{"compound": "the aqueous cleavage of the Sc-O bond of Sc(OH)F(H2O)-OSc(OH)2(H2O) (a cluster model of Sc2O3) by H3PO4", "system": "3 further explicit waters, etchant at 1 mol/L, a path on which the metal first binds the new group", "method": "LC-ωPBE-D3(BJ)/SMD//B3LYP-D4", "remark": "this method missed its lab check; includes the metal's uptake of water; the metal may hold too few waters; forms with a further bridge, which can be much lower, were left out", "ΔG_PC relative to isolated reactants (T = 25 °C) [kJ mol⁻¹]": -115.5}
{"compound": "wurtzite AlN", "space_group": "P63mc", "system": "Y on Al's site next to interstitial N, charge +1, spin 1, about C1 symmetry, nucleus: N with 1 N at 1.25 Å, 2 Al at 1.81 to 2.30 Å and 1 Y at 2.31 Å, part of the defect and with the most spin", "method": "r2SCAN on HSE06 geometries", "¹⁴N NQCC [MHz]": -0.73, "net spin within the atom's Voronoi cell [electrons]": 0.918}
{"compound": "amorphous Al2O3 between TiN(001) electrodes with 5.2 more O per nm²", "system": "Al atom (bonded to 3 O at 1.75 to 1.86 Å and 1 N at 1.83 Å; bonded to the added N; 2.9 Å into the amorphous Al2O3 from the electrode's outer plane) at N on O's site (1.9 Å into the amorphous Al2O3 from the electrode's outer plane) in a stack", "method": "LAK ΔSCF on r2SCAN geometries", "remark": "atoms' shifts narrowly missed their lab check; one small model of the interface; the stack has a lower, rebuilt form; the oxide's binding energies are probably too high", "Al 2p XPS peak position in binding energy (E_F = 0, calibrated to one measured peak) [eV]": 73.58}
{"compound": "one adsorbed ruthenium atom at a step with a triangular microfacet (B type) on the (111) surface of gold", "method": "r2SCAN+rVV10", "remark": "the adatom is metastable, as it's lower once it enters or rearranges the surface", "energy change for attachment to the step from the lower terrace, relative to the terrace site [eV]": -1.019}
{"compound": "the first intermediate in the aqueous cleavage of the Hf-O bond of Hf(OSiH3)2(OH)-OSiH3 (a cluster model of a silicate of Hf) by F⁻", "system": "3 further explicit waters, etchant at 1 mol/L, a path on which the metal first binds the new group; at this point: with the bond whole and a new group other than water on the metal", "method": "ωB97M-V/SMD//B3LYP-D4", "bond order (Wiberg) of the Hf–O linkage to the departing fragment": 0.68, "partial charge on the central Hf from IAO population analysis [e]": 1.69, "IAO-derived partial atomic charge on the O being displaced [e]": -0.98, "WBI of the newly formed Hf–F bond": 0.60}
{"compound": "Si44O66 model of amorphous SiOₓ with x = 1.5", "system": "reaction Si-O + H2 → Si-H + H-O of one molecule with one Si-O bond, at one 1.62 Å bond picked as typical, with the attacked Si bonded to 3 O and 1 Si, and the leaving O to 2 Si at an angle of 148° to the bond", "method": "rev-vdW-DF2 on r2SCAN+rVV10 geometries", "remark": "the same calculation in r2SCAN+rVV10 missed its lab check on reaction energies; the glass is a bond-switching model", "energy of reaction from the separated gas molecule and glass, negative when energetically favored [eV]": 1.66}
{"compound": "a-SiO2 on a-InGaZnO4", "system": "O atom (bonded to 1 Si at 1.65 Å and 2 In at 2.15 to 2.18 Å; 3.9 Å from the defect's centre; 1.5 Å into the amorphous SiO2 from the interface) at an O vacancy with added H (charge +3; 1.8 Å into the amorphous InGaZnO4 from the interface) in a stack", "method": "HSE06 ΔSCF", "remark": "atoms' shifts narrowly missed their lab check; one small model of the interface; includes a wider rearrangement of the stack; atoms move off their sites; the passivant doesn't stay bonded at the defect; a lower structure may be missing; includes this model's interface dipole", "core-level shift (CLS) of O 1s from its mean binding energy inside the pristine (defect-free) amorphous InGaZnO4 [eV]": 2.31}
{"compound": "bilayer of MoSiGeN4 (N-Ge-N-Mo-N-Si-N from the bottom) on WSi2N4 in AbBcBbA AbBcBbA stacking", "system": "sites lettered from the bottom, anions in capitals, strained to a common lattice", "method": "optB86b-vdW", "remark": "not checked against measurements", "energy relative to AbBcBbA BcCaCcB stacking [meV per unit cell]": 62.20, "van der Waals gap (distance between facing atomic planes) [angstrom]": 3.417, "dipole potential step (upper vacuum relative to lower vacuum) [mV]": 548.6}
{"compound": "ordered Mg0.5Zn0.5Se", "space_group": "No. 115", "system": "Ar_i, an ordered alloy", "method": "r2SCAN+rVV10 with HSE06 band edges", "remark": "the carriers may be the host's own; a lower state may be missing; such peaks were too low in GaN", "peak photon energy emitted if electron capture by the +2 charge state is radiative [eV]": 0.73}
{"compound": "(Mg, Zr) co-doped layered hexagonal Al0.75Sc0.25N with 8.33% Mg and 8.33% Zr on the cation sites, layers held flat", "system": "stress-free, one quasi-random Al28Sc12Zr4Mg4N48 cell", "method": "r2SCAN+rVV10", "ECN(Al)": 4.4, "mean bond length of aluminum atoms [angstrom]": 1.973, "ECN(Zr)": 4.8, "mean bond length of zirconium atoms [angstrom]": 2.099, "ECN(Sc)": 4.8, "mean bond length of scandium atoms [angstrom]": 2.117}
{"compound": "gaseous VCl3(NHtBu)", "system": "name: (tert-butylamido)trichlorovanadium", "method": "PBE0-D3(BJ)//ωB97X-D3(BJ)", "remark": "not checked against measurements; the double hybrid and the other functionals disagree", "vertical ionization potential [eV]": 8.60}
{"compound": "Al-Sc compound Al3Sc", "space_group": "No. 221", "system": "randomly distributed F interstitials, 5.8 per 100 lattice sites", "method": "GGA-PBEsol", "remark": "the interstitials may not be on their most stable site", "typical F–F nearest-neighbor distance [angstrom]": 4.38, "typical nearest-neighbor distance from F to Sc [angstrom]": 2.34, "typical nearest-neighbor distance from F to Al [angstrom]": 1.86, "typical Sc–Sc nearest-neighbor distance [angstrom]": 4.07, "typical nearest-neighbor distance from Sc to Al [angstrom]": 2.80, "typical Al–Al nearest-neighbor distance [angstrom]": 2.79}
{"compound": "vitreous Hf2Si2O5N2", "system": "reaction Si-O + HBr → Si-Br + H-O of one molecule with one Si-O bond, at one 1.6 Å bond picked for a low transition state and for a low product, with the attacked Si bonded to 3 O and 1 N, and the leaving O to 1 Si and 1 Hf at an angle of 137° to the bond", "method": "r2SCAN+rVV10", "remark": "this method missed its lab check on reaction energies; a learned potential made the glass; other bonds change too; the search is unsure in glasses with a metal; the attacked bond doesn't fully break", "energy of reaction from the separated gas molecule and glass, negative when energetically favored [eV]": -0.01}
{"compound": "gaseous ZnMe(NCO)", "system": "name: (isocyanato)(methyl)zinc", "method": "binary-encounter-Bethe (BEB) theory on G0W0 levels//ωB97X-D3(BJ)", "remark": "not checked against measurements", "total ionisation cross section σ_ion for 12 eV electrons [Å²]": 0.271, "total ionisation cross section σ_ion for 15 eV electrons [Å²]": 1.10, "total ionisation cross section σ_ion for 20 eV electrons [Å²]": 3.19, "total ionisation cross section σ_ion for 30 eV electrons [Å²]": 6.42, "total ionisation cross section σ_ion for 50 eV electrons [Å²]": 9.45, "total ionisation cross section σ_ion for 70 eV electrons [Å²]": 10.4}
{"compound": "proton dissociation step [Cr(C4H5O6)(H2O)4]^2+ <=> [Cr(C4H4O6)(H2O)4]^+ + H^+ in water", "system": "ligand, in any protonation state: L-tartrate", "method": "ωB97M-V/SMD//B3LYP-D4 with no outer waters and a literature proton hydration energy", "remark": "this method missed its lab check; the method's mean absolute error on like measurements is 4.1 log units", "pK_a at 25 °C": -8.9, "standard free energy of reaction (ΔG°_r, 25 °C) [kJ mol⁻¹]": -50.6}
{"compound": "m-HfO2(-111) surface without adsorbates", "system": "band of the torsion of CH3 bonded to N (mixed with the skeletal bend at N bonded to two C and Hf; the 2nd highest in wavenumber of 3 such; one mode per cell) at the reacting site after the step SiMe2(NMe2)2 → SiMe2(NMe2)* + NMe2*, 1.3 nm² cell", "method": "r2SCAN+rVV10", "remark": "such values missed their lab check in r2SCAN+rVV10; the product may have lower forms", "harmonic frequency [cm-1]": 339, "ν̃_harm with H replaced by ²H [cm-1]": 291}
{"compound": "Ni_W–V_Se complex in free-standing monolayer 2H-WSe2", "method": "r2SCAN+rVV10+SOC", "remark": "such values missed their lab check", "transition level ε(0/1+) measured from the VBM [eV]": -0.08, "transition level ε(0/1+) measured down from the CBM [eV]": 1.49, "(+1/0) charge transition level relative to the vacuum level [eV]": -5.17, "transition level ε(1−/0) measured from the VBM [eV]": 0.88, "transition level ε(1−/0) measured down from the CBM [eV]": 0.54, "(0/-1) charge transition level relative to the vacuum level [eV]": -4.21}
{"compound": "α-cristobalite SiO2(101) with 4.9 single silanols per nm²", "system": "reaction O-SiHCl2* + O → O-SiCl2* + OH (hydrogen abstraction by a radical; following O-H* + SiHCl3 → O-SiHCl2* + HCl; the grafted Si is bonded to one O of the surface), 1.63 nm² cell", "method": "HSE06-D3(BJ)//r2SCAN+rVV10", "remark": "not checked against measurements; other bonds change too", "final-state energy with the by-product desorbed, referenced to the isolated reactants [eV]": -0.57}
{"compound": "SiO2/GaN stack with interfaces on the polar GaN faces", "system": "O atom (bonded to 3 Si at 1.74 to 1.97 Å; 2.3 Å from the defect's centre; 1.4 Å into the amorphous SiO2 from the interface at the N face (000-1) of GaN) at an O vacancy (charge 0; 2.7 Å into the amorphous SiO2 from the interface at the N face (000-1) of GaN) in a stack", "method": "PBEsol ΔSCF on HSE06 geometries", "remark": "atoms' shifts narrowly missed their lab check; one small model of the interface", "O 1s core-level shift relative to the same atom in the defect-free structure [eV]": 1.14, "O 1s core-level shift in the initial-state approximation, with respect to the same atom in the absence of the defect [eV]": 1.60, "O 1s ΔBE, final-state part (with defect minus without, same atom) [eV]": -0.46}
{"compound": "alpha-GaN", "system": "B_Ga-Be_i complex, in its lowest form at each charge", "method": "r²SCAN", "remark": "not checked against measurements", "defect relaxation volume for q = 0 [Å³]": 3.7, "biaxial strain coefficient of the formation energy, (001) plane, tensile strain positive, charge state q = 0 [meV/%]": -184, "strain derivative of the defect formation energy for uniaxial stress along [100] (tensile strain positive), charge state 0, minimum over defect orientations [meV/%]": -155, "strain derivative of the defect formation energy for uniaxial stress along [100] (tensile strain positive), charge state 0, maximum over defect orientations [meV/%]": 123}
{"compound": "InAlP2 in the P-4m2 structure with 12.5% Cd occupancy of the Al sublattice (1.4×10²¹ cm⁻³)", "system": "ordered alloy, periodic array of neutral dopants, at the undoped r2SCAN lattice, no spin-orbit coupling", "method": "HSE06 on r2SCAN geometries", "remark": "not checked against measurements", "rigid-band E_V − E_F of the undoped host at the same hole density [eV]": 0.306, "rigid-band density of states at the Fermi level of the undoped host at the same hole concentration [per eV per cm³]": 9e+21}
{"compound": "4H-SiC(000-1), with one H on each top C atom, after replacing 1.0 H per nm² by I", "system": "0.98 nm² cell", "method": "HSE06//r2SCAN+rVV10", "remark": "on the hexagonally stacked one of this polytype's two terraces; r2SCAN+rVV10 missed its lab check on level shifts", "E_vac(modified) − E_vac(unmodified), each relative to the potential deep in the slab [eV]": 0.47}
{"compound": "O-O-bond-conserving cleavage of the Si-N bond of Si(NHSiH3)(OH)2-NHSiH3 by anionic HO2⁻ in water (cluster model of silicon nitride)", "system": "3 further explicit waters, etchant at 1 mol/L, associative path", "method": "ωB97M-V/C-PCM//B3LYP-D4", "remark": "this method missed its lab check; ωB97M-V's Si-N barriers are far below those from measured etch rates", "activation free energy at 25 °C (largest rise from the reactants or any earlier minimum) [kJ mol⁻¹]": 60.2, "log₁₀(k_TST/s⁻¹) per bond (25 °C, [etchant] = 1 M)": 2.2}
{"compound": "vitreous GeO2", "system": "one Ar atom", "method": "transition-state theory on rev-vdW-DF2 on r2SCAN+rVV10 geometries", "remark": "not checked against measurements; a learned potential made the glass; uncertain by an order of magnitude or more; a real film may be far more permeable", "median log10 gas permeability over 5 cells (mol·m⁻¹·s⁻¹·Pa⁻¹, dilute limit, 25 °C)": -32.3, "median log10 gas permeability over 5 cells (mol·m⁻¹·s⁻¹·Pa⁻¹, dilute limit, 200 °C)": -25.6, "median log10 gas permeability over 5 cells (mol·m⁻¹·s⁻¹·Pa⁻¹, dilute limit, 400 °C)": -22.2}